Calculated properties

HSE06-D3(BJ)//r2SCAN+rVV10 with a ωB97M-V cluster correction predicts that the etch step (*Ge)SiH2F + HF(g) → *GeH + SiH2F2(g) (HF breaking the last Si-Ge back bond) on hydrogen-terminated germanium (111) with one Ge-H bond per top-layer atom (periodic slab with a lateral area of 1.25 nm²) (remark: not checked against measurements) has an adsorption energy before reaction (negative if bound) of -0.27 eV, a reaction energy (from the separated reactants to the separated products) of -1.14 eV, a reaction energy (from the separated reactants to the adsorbed products, before desorption) of -1.28 eV and a desorption energy of the gaseous product of 0.14 eV.
PBE0-D3(BJ)/SMD//B3LYP-D4 gives the breaking of the In-N bond in a cluster model of InN, InCl2(H2O)-NH2, on reaction with HF in the aqueous phase (explicit solvation by 3 further H2O, 1 mol dm⁻³ etchant, mechanism in which the metal first coordinates the new ligand) (remark: this method missed its lab check; includes the metal's uptake of water; the metal may hold too few waters) a Gibbs energy of the product complex relative to the separated reactants (25 °C) of -3.2 kJ/mol.
HSE06 on r2SCAN geometries gives an O atom (bonded to 1 In and 3 Zn; 2.44 Å from the defect) at an O vacancy with one H 2.2 Å away (charge -1; as H on metal; the missing O was bonded to 4 Zn; the metals nearest to the vacant site are Zn at 1.6 Å, Zn at 1.6 Å, Zn at 1.9 Å, Zn at 2.3 Å and Zn at 3.4 Å) in amorphous ternary oxide containing indium and zinc in a mole ratio of 1 to 5 (remark: such values missed their lab check; a learned potential made the glass; it may ionize in a larger cell; metals trap two of the electrons, and in HSE06 such forms are almost never as stable as charge +1) a quadrupole coupling C_Q of ¹⁷O of 2.85 MHz.
HSE06-D3(BJ)//r2SCAN+rVV10 predicts that the etch step (*N)3SiF + H(g) → (*N)2SiF• + *NH (H• breaking the Si-N back bond, from the N side) on amorphous Si3N4 with 4.3 F and 4.3 NH per nm² (at a site with one Si that starts bonded to F at 1.58, N at 1.73, N at 1.77 and N at 1.80 Å, whose 1.73 Å bond breaks, 1.16 nm² cell) (remark: one patch of a glass that a learned potential made; one site of one small amorphous model; the saddle covers only a later part of the step; the surface is metastable, as it has a lower form) has a calculated gap of the thin slab with its surface states (at the transition state) of 1.65 eV.
rev-vdW-DF2 on r2SCAN+rVV10 geometries predicts that one Ca atom on free-standing monolayer InSe with one Se vacancy in the upper face (remark: the same calculation in r2SCAN+rVV10 missed its lab check) has an energy relative to the free atom (at the transition state for passing through) of -1.34 eV and an energy relative to an adatom on the pristine sheet (at the transition state for passing through) of 0.31 eV.
RPBE ΔSCF on r2SCAN+rVV10 geometries gives a Si atom (bonded to C and 3 Cl, and to N of the surface) of intact adsorbed SiMeCl3 on bare TiN(100) (coverage 0.86 per nm²) (remark: not checked against measurements; at best metastable, as a reacted form is lower) a core-level Si 2p3/2 binding-energy shift (relative to Si bonded to C and 3 Cl in gaseous SiMeCl3, after adding the adsorbate-free surface's work function) of -4.06 eV.
HSE06 gives a Ru dopant on a Ge site in Ge4SeS3 in P-1, no. 2 (chemically ordered alloy, 2i site, 3 S neighbors, mean bond length 2.44 Å) (remark: a charge may not be stable) an emission width at 300 K (hole capture at charge -1) of 0.37 eV.
r2SCAN-D4//ωB97X-D3(BJ) predicts that the gas-phase addition MoO2(acac)2 + HI → MoO(acac)2(OH)I (acac: acetylacetonate) (remark: not checked against measurements) has a reaction enthalpy at 298 K of 26.4 kJ/mol.
DD-PBE0 + transition-state theory with r2SCAN prefactors gives interstitial H in a non-crystalline In-Ga-Sn mixed oxide (In:Ga:Sn = 4:1:1 by moles of metal) (sample average) (remark: a learned potential made the glass; the activation energy is too high, to judge by measurements on In-Ga-Zn oxides) a log10 of the defect's diffusivity in cm²/s (at 100 °C, Fermi level at the conduction band minimum, with trapping at charge -1) of -19.6, a log10 of the defect's diffusivity in cm²/s (at 200 °C, Fermi level at the conduction band minimum, with trapping at charge -1) of -15.8, a log10 of the defect's diffusivity in cm²/s (at 300 °C, Fermi level at the conduction band minimum, with trapping at charge -1) of -13.2 and a log10 of the defect's diffusivity in cm²/s (at 400 °C, Fermi level at the conduction band minimum, with trapping at charge -1) of -11.5.
RPBE//rev-vdW-DF2 predicts that the formation of 2 SiH3* from Si2H6* on Rh(111) with acac preadsorbed at an areal density of 1.9 nm⁻² (1.57 nm² cell, acac: acetylacetonate) (remark: not checked against measurements; an adsorbed state may be short-lived; only a state on top of the layer, and a chemisorbed one may have been missed; it may split as it lands) has a reaction energy (each species adsorbed separately) of -2.54 eV.
ωB97M-V/SMD//B3LYP-D4 predicts that the transition state in the aqueous oxidation of the Ge-Ge bond of GeH(GeH3)2-GeH3 (a cluster model of germanium) by H2O2 (3 further explicit waters, etchant at 1 mol/L, one-step oxidation; at this point: 2 Ge-O bonds form, Ge-Ge breaks and O-O breaks) has a Ge-Ge Wiberg bond order (bond to the leaving group) of 0.78, an intrinsic atomic orbital charge on the central Ge of 0.10 e, an intrinsic atomic orbital charge on the leaving Ge of 0.36 e and a Ge-O Wiberg bond order (forming bond) of 0.20.
PBE0-D3(BJ)//ωB97X-D3(BJ) predicts that the gas-phase dissociative ionization e⁻ + Fe(CO)4(N2) → Fe(CO)3(N2)⁺ + CO + 2 e⁻ (remark: the double hybrid and the other functionals disagree; a ground state's spin is unsure) has a thermochemical threshold energy at 0 K of 8.28 eV.
r2SCAN+rVV10 predicts that antipolar orthorhombic (Pbca) HfO2 with N on 1.56% of the anion sites and F on 1.56% of the anion sites (stress-free, Hf32O62NF cell) (remark: not checked against measurements) has a shortest edge of the pseudocubic cell of 4.997 Å, a middle edge of the pseudocubic cell of 5.056 Å and a longest edge of the pseudocubic cell of 5.219 Å.
PBE0-D3(BJ)/SMD//B3LYP-D4 gives the aqueous-phase hydrolysis of the Si-O linkage by water in the Si(OSiH3)(OH)2-OSiH3 cluster representing SiO2 (4 additional explicit water molecules, pure water, associative mechanism) (remark: this method missed its lab check) a Gibbs energy barrier at 25 °C (largest rise from the reactants or any minimum reached first) of 75.6 kJ/mol and a log10 of the Eyring rate per bond in s⁻¹ (25 °C, in pure water) of -0.4.
TASK on r2SCAN geometries predicts that ZnTe (F-43m) with Al on 6.25% of the Zn sites (1.1×10²¹ cm⁻³) (periodic array of neutral dopants, at the undoped r2SCAN+rVV10 lattice, no spin-orbit coupling) (remark: not checked against measurements) has a band velocity relative to the undoped band's (corrected for the array's band folding, at the Fermi surface) of 1, a spectral weight kept by the unfolded band (at the Fermi surface) of 94 %, a share of the band on Al (at the Fermi surface) of 6.8 % and a share of the band on the replaced atom before doping (at the Fermi surface) of 3.3 %.
rev-vdW-DF2 gives the OsOF5 crystal (molecular crystal, Pna2₁ (No. 33), 4 formula units per cell) (remark: this method missed its lab check on differences between like compounds) a change in zero-point energy on sublimation of -2.3 kJ/mol.